the gas-phase reaction Cr(CO)3 → Cr(CO)2 + CO by a collision-limit estimate on ωB97M-V//PBE0-D3(BJ) (remark: not checked against measurements; a ground state's spin is unsure) => log10 of an upper bound on the high-pressure rate constant in s⁻¹ (200 °C) 4.0, log10 of an upper bound on the high-pressure rate constant in s⁻¹ (300 °C) 6.2, log10 of an upper bound on the high-pressure rate constant in s⁻¹ (400 °C) 7.7
HCHO adsorbed on fluorinated monoclinic HfO2(-111), with 18.3 F per nm², coverage 0.76 per nm², intact by rev-vdW-DF2//r2SCAN+rVV10 (remark: not checked against measurements; the surface is metastable, as it has a lower form; a bond of the surface opens) => adsorption energy (negative if bound) -0.81 eV
wurtzite zinc oxide, $\mathrm{Mg_{i}}$ defect, in the energetically most favorable arrangement on its migration route by DFT-HSE06 (remark: a rival form or path lies close; not checked against measurements) => lowest principal value of the elastic dipole (positive if it expands the crystal) (charge +2, Fermi level at the valence band top) 7.0 eV, middle principal value of the elastic dipole (positive if it expands the crystal) (charge +2, Fermi level at the valence band top) 12.3 eV, highest principal value of the elastic dipole (positive if it expands the crystal) (charge +2, Fermi level at the valence band top) 12.3 eV
alpha-alumina in R-3c, $\mathrm{Co_{i}}$ defect, M$_{tot}$ = 2 μ_B at q = +1, M$_{tot}$ = 1 μ_B at q = 0 by DD-r2SCAN (remark: one charge is never the lowest (negative U); such values missed their lab check) => relaxation energy (charge +1, from the geometry of charge 0) 2.72 eV, Huang Rhys factor (charge +1, from the geometry of charge 0) 68, effective phonon energy (charge +1, along the +1/0 configuration coordinate) 36 meV, effective phonon energy (charge 0, along the +1/0 configuration coordinate) 31 meV, emission width at 0 K (hole capture at charge 0) 0.73 eV